First-principles data

anti-Ruddlesden-Popper Ca₄Sb₂O, (001) plane strained biaxially by +1.6%; GGA-PBE; mean electron effective mass: 0.23 m_e